[r2SCAN] HfMgAl2 (P4/mmm): formation energy = -0.3 eV per atom
[PBEsol] Ru2Cu3 (I4/mmm): formation energy = 0.3 eV per atom
[PBEsol] MgY3N (Pmmm): formation energy = -0.7 eV per atom
[LDA] BaCaSi4 (I-4m2): formation energy = -0.4 eV per atom
[PBEsol] Sr2Mn2OS2F2 (I4/mmm): formation energy = -2.2 eV per atom
[rev-vdW-DF2] Au3AsSe4 (I-42m) (remark: doubtful: it includes the strain energy of another functional's geometry): formation energy = 0.1 eV per atom
[r2SCAN+D3(BJ)] LaPt2Zn3 (P6/mmm): formation energy = -0.8 eV per atom
[HSE06] Cs2KOI (P4/mmm): formation energy = -1.3 eV per atom
[LAK] Na2GeSeTe (P21/m) (remark: doubtful: it includes the strain energy of another functional's geometry): formation energy = -0.7 eV per atom
[PBEsol] AuInAg2 (P4/mmm): formation energy = 0.0 eV per atom
[r2SCAN+SOC] KAgPCl6 (C2): formation energy = -0.9 eV per atom
[PBEsol] SrAlPd2Ga (I-4m2): formation energy = -0.7 eV per atom
[PBEsol] Be2PN3 (Cmc2_1): formation energy = -1.2 eV per atom
[r2SCAN] Pd2AgAu (P2/m): formation energy = -0.1 eV per atom
[optB88-vdW] HfNbSe3Te (P3m1): formation energy = -1.0 eV per atom
[PBEsol] YRhGe3 (I4mm): formation energy = -0.7 eV per atom